clean Ir(111), F atom (in FN; bonded to N) of reacted NF3 (split into FN (on Ir) and 2 × F (on Ir)), surface concentration Γ = 0.98 nm⁻²
functional: r2SCAN ΔSCF on r2SCAN+rVV10 geometries
remark: not checked against measurements; other products may be lower
F 1s core-electron binding energy shift (ΔCEBE) relative to F bound to N in an isolated NF3 molecule once the adsorbate-free substrate's work function is added: -5.24 eV
initial-state contribution to the F 1s core-level shift relative to F bonded to N in gas-phase NF3, with the work function of the adsorbate-free surface added: -0.89 eV
final-state effect on the F 1s core-electron binding energy shift from F bonded to N in gaseous NF3, with energy scales aligned by adding the adsorbate-free surface's work function: -4.35 eV

the gas-phase reaction SnF4(OMe2) → SnF4 + Me2O
functional: a collision-limit estimate on ωB97M-V//PBE0-D3(BJ)
remark: not checked against measurements
upper bound on log10(k∞/s⁻¹) at 200 °C: 7.9
upper bound on log10(k∞/s⁻¹) at 300 °C: 9.6
upper bound on log10(k∞/s⁻¹) at 400 °C: 10.8

clean (2 × 1) Si(001) surface, band of the scissor of PH2 bonded to Si (one mode per cell) at the reacting site after the step PH3(g) → PH2* + H* (at the two atoms of one dimer (bare Si and bare Ge)), supercell cross-section 2.4 nm²
functional: PBEsol
remark: not checked against measurements; the product may have lower forms; rough, from few k-points
absolute IR intensity A per cell (E ∥ surface, both directions summed): 37 km/mol

Al7BN8 (Cm, monoclinic), substitutional Ru on the B site, ordered alloy, chemical potentials referenced to the elemental phases
functional: rev-vdW-DF2 with HSE06 band edges
remark: not converged with the cell's size; not checked against measurements
formation energy with the Fermi level at midgap: 4.00 eV
thermodynamically stable charge state at E_F = E_VBM + E_g/2: 0.00 e

amorphous-phase InGaZnO4, Zn atom (bonded to 5 O; 3.46 Å from the defect) at an O vacancy (charge +2; the missing O was bonded to 1 In and 2 Zn; nearest metals In at 2.2 Å, Zn at 2.4 Å, Zn at 2.5 Å, Ga at 2.7 Å and Ga at 2.8 Å)
functional: LAK on r2SCAN geometries
remark: such values missed their lab check; a learned potential made the glass
QCC C_Q for Zn-67: 25.4 MHz

pristine W(110) against hydroxylated m-ZrO2(-111) carrying 4.5 μ-OH per nm², initial uptake of tetrakis(dimethylamido)hafnium with no inhibitor, precursor pressure of 10 Pa
functional: transition-state theory on optB88-vdW//r2SCAN+rVV10 (no better than guessing on published processes)
remark: r2SCAN+rVV10 missed its lab check on sticking probabilities; first steps on ideal surfaces, not a film's selectivity; this approach missed its lab check on selectivity; uptake on W(110) may be too high; uptake on ZrO2 may be too high
log10 of the uptake rate ratio of W(110) to ZrO2 at 150 °C: 0.0
log10 of the uptake rate ratio of W(110) to ZrO2 at 250 °C: 0.0
log10 of the uptake rate ratio of W(110) to ZrO2 at 350 °C: 0.0

otherwise bare β2(2×4)-reconstructed GaAs(001) surface, reaction CH3* + H* → CH4(g) (recombinative desorption) at a threefold atom at the trench's edge and the dimer atom that it bears (Ga-CH3 and As-H), periodic surface cell, 2.55 nm²
functional: HSE06-D3(BJ)//r2SCAN+rVV10
remark: not checked against measurements; the surface rearranged as it relaxed
E_rxn to fully separated products: 0.11 eV
energy change of reaction up to the adsorbed products: -0.14 eV
desorption energy E_des (gaseous product): 0.25 eV

a shorted capacitor of tetragonal (P4mm) BaTiO3 (001) between RuO2-ended SrRuO3(001) electrodes, 9 cation planes thick, ending in BaO, cubic perovskite SrRuO3 strained to fit the film, abrupt single-domain model, polarity named as it started
functional: r2SCAN+rVV10
remark: not checked against measurements; the film is so thin that its interfaces distort its middle; the film lost most of its polarization as it relaxed
OOP polarization at E = 0 for the atomic configuration at the center of the film: 1.9 μC/cm²
D-field in the middle of the film: 1.7 μC/cm²
relative change in out-of-plane lattice spacing from bulk to film center at the same in-plane lattice: -1.7 %

surface step Al(CH3)2* + CuI* → Al(CH3)2I* + Cu* on the aluminum-terminated (001) face of θ-CuAl2
functional: r2SCAN+rVV10//rev-vdW-DF2
remark: the same calculation in rev-vdW-DF2 missed its lab check
activation barrier from reactants adsorbed at infinite separation: 0.77 eV

the reaction NH* → H* + N* on Ru(10-11)
functional: r2SCAN+rVV10//rev-vdW-DF2
remark: the same calculation in rev-vdW-DF2 missed its lab check
reaction barrier measured from the adsorbed reactant: 1.28 eV

wurtzite CoO(0001) with 5.7 bridging OH per nm² (a model of cobalt's native oxide), reaction [C5H7O2]* + MoCl5 → Cl* + [C5H7O2]MoCl4* at a full inhibitor layer of acetylacetone (enol) (bound by Hacac + OH* → C5H7O2* + H2O; 2.8 per nm²), 1.40 nm² cell, gas at 10 Pa
functional: transition-state theory on optB88-vdW//r2SCAN+rVV10
remark: not checked against measurements; from a constrained structure, not a true saddle; its electronic state is in doubt; the product can fall back, so it assumes a further step that takes 1 s; this method nearly closes the oxide's gap; with estimated vibrations
log10 of the net rate per site in s⁻¹ at 250 °C, ignoring competing reactions: -13.1
log10 of the net rate per site in s⁻¹ at 400 °C, ignoring competing reactions: -10.1
log10 of the net rate per site in s⁻¹ at 550 °C, ignoring competing reactions: -8.2

dissociation of AlF3(CO) into AlF2(CO) and F in the gas phase
functional: CCSD(T)//ωB97X-D3(BJ)
remark: not checked against measurements
BDE(0 K): 7.04 eV

otherwise H-covered Ge(001)-2×1, with its top layer of Si, band of the bend of SiH bonded to Cl and two Ge (the higher in wavenumber of 2 such; one mode per cell) at the reacting site before the step Cl* + H* → HCl(g) (with both atoms from the first of two neighbouring top atoms that aren't dimerised (SiH-Cl and SiH-H); each site atom also has an outer H), supercell cross-section 2.6 nm²
functional: PBEsol
remark: not checked against measurements; rough, from few k-points
absolute IR intensity A per cell (E ∥ surface, both directions summed): 8.6 km/mol

isolated neutral C–Ar atom pair, lowest state found, referenced to the free atoms
functional: scalar-relativistic MP2
remark: not checked against measurements
two-body interaction energy at 2.4 Å separation: 0.091 eV

α-quartz SiO2 (P3221), B on Si's site next to Ga on Si's site, charge -1, spin 1/2, about C1 symmetry, nucleus: B with 4 O at 1.43 to 1.53 Å, part of the defect, 1.53 Å from the atom with the most spin
functional: HSE06
remark: in a test radical the isotropic part was over 25% off the all-electron value
A(¹¹B) principal value (smallest in magnitude): -10.3 MHz
boron-11 HFC principal value (second largest in magnitude): -19.2 MHz
largest-magnitude principal value of the ¹¹B hyperfine tensor: -21.1 MHz
core-polarization contribution to the ¹¹B isotropic hyperfine coupling constant: 1.89 MHz

alpha-alumina (R-3c, rhombohedral), substitutional Fe on the Al site, spin-polarized, total moment 3 μB at charge state +2 and 2 μB at charge state +1
functional: DD-r2SCAN
(2+/1+) charge transition level above the VBM: 1.31 eV
(2+/1+) charge transition level below the CBM: 8.83 eV

amorphous In-Ga-Zn oxide (In:Ga:Zn = 5:1:6), O atom (neighbours Ga at 1.85 Å (which has 4 O), Zn at 2.03 Å (4 O), In at 2.13 Å (5 O); 3.26 Å from the defect) at an O vacancy (charge +2; the missing O was bonded to 3 In; nearest metals In at 2.3 Å, In at 2.5 Å, In at 3.0 Å, In at 3.2 Å and In at 3.3 Å)
functional: r²SCAN
remark: not checked against measurements; a learned potential made the glass; includes a lasting rearrangement of the glass; without the cell's charged background, about 0.2 eV higher per unit of positive charge; with the core hole its sign may differ
ΔE_B(O 1s, initial state) with respect to the pristine-film O average: -0.15 eV
initial-state O 1s core-level binding energy shift relative to the same atom in the defect-free structure: -0.79 eV

an isolated pair of neutral Sc and Cr atoms, lowest electronic state found, the interaction energy over the bare nuclei's repulsion
functional: scalar-relativistic r2SCAN
remark: not checked against measurements
V(r)/[Z₁Z₂e²/(4πε₀r)] at a separation of 0.5 Å: 0.0666
V(r)/[Z₁Z₂e²/(4πε₀r)] at a separation of 0.6 Å: 0.0440
V(r)/[Z₁Z₂e²/(4πε₀r)] at a separation of 0.7 Å: 0.0277
V(r)/[Z₁Z₂e²/(4πε₀r)] at a separation of 0.8 Å: 0.0181
V(r)/[Z₁Z₂e²/(4πε₀r)] at a separation of 0.9 Å: 0.0124
V(r)/[Z₁Z₂e²/(4πε₀r)] at a separation of 1 Å: 0.00836

(001)-oriented SrTiO3/CaHfO3 perovskite superlattice, alternating 1 and 1 cation planes, zero stress
functional: LDA
remark: not checked against measurements
energy with respect to 0.5 SrTiO3 + 0.5 CaHfO3 in their perovskite phases: 141.8 meV per formula unit

amorphous HfO2 with 6.7 OH per nm², reaction O-H* + HfCp2Me2 → O-Hf(C5H5)2Me* + CH4 (HfCp2Me2 = bis(cyclopentadienyl)dimethylhafnium) at a full inhibitor layer of (dimethylamino)trimethylsilane (bound by SiMe3(NMe2) + H* → SiC3H9* + C2H7N; 2.5 per nm²), less one molecule per cell,, 1.19 nm² cell, gas at 10 Pa
functional: transition-state theory on optB88-vdW//r2SCAN+rVV10
remark: not checked against measurements; one patch of a glass that a learned potential made; with estimated vibrations
log10 of the net rate per site in s⁻¹ at 150 °C, ignoring competing reactions: -2.8
log10 of the net rate per site in s⁻¹ at 250 °C, ignoring competing reactions: -2.4
log10 of the net rate per site in s⁻¹ at 350 °C, ignoring competing reactions: -2.5

H transfer from adsorbed cyclo[CH2CH2CH2CH2CHCH] to the Si-terminated tetragonal WSi2(112) surface to form adsorbed cyclo[CH2CH2CH2CHCHCH]
functional: harmonic transition-state theory on optB88-vdW//rev-vdW-DF2
remark: the same calculation in rev-vdW-DF2 missed its lab check on barriers
200 °C forward rate constant, log10(k/s⁻¹): 8.1
300 °C forward rate constant, log10(k/s⁻¹): 9.1
400 °C forward rate constant, log10(k/s⁻¹): 9.7
log10(k_rev/s⁻¹) at 300 °C, per site at unit coverages: 5.4
log10 of the probability of reaction per surface impingement from the gas at 300 °C: 0.0

unsupported (010) nanosheet comprising 6 cationic layers of orthorhombic Pca21-Hf0.5Zr0.5O2, c as the polar axis, Hf and Zr alternating plane by plane, 1 O removed from each face of the 27 Å² slab cell with 2 F added for each one
functional: r2SCAN on r2SCAN+rVV10 geometries
remark: not checked against measurements
surface energy γ (mean of both faces, relative to the crystal and free HF and H2O at 0 K): 0.4 J m⁻²
total energy referenced to the monoclinic (P21/c) bulk crystal and isolated HF and H2O at T = 0 K: 151.6 meV per cation
energy of the parent bulk crystal relative to the bulk monoclinic (P21/c) phase: 54.6 meV per cation
energy of the exchange reaction between the bare film and HF, evolving H2O, per O replaced by 2 F (negative if exothermic): -2.670 eV
absolute vacuum-level difference between the two surfaces: 0.01 eV

gaseous Mo(CNMe), name: (methyl isocyanide)molybdenum
functional: ωB97M-V//ωB97X-D3(BJ)
remark: spin-contaminated
Mo 5s character of the excess-electron orbital in the relaxed anion: 81 %
Mo 4d character of the excess-electron orbital in the relaxed anion: 5 %
proportion of the added electron's orbital lying outside the occupied shells of the free atoms at the optimized anion geometry: 12 %
RMS orbital radius of the additional electron in the relaxed negative ion: 2.7 Å

amorphous Ta2O5 with 4.7 OH per nm², surface O atom (bonded to H and Ta; 0.3 Å below the surface's top heavy atom)
functional: r2SCAN+rVV10
remark: one small patch, and a learned potential made the glass; the surface is metastable, as it has a lower form
O–H bond length: 0.96 Å
O–Ta bond length: 1.89 Å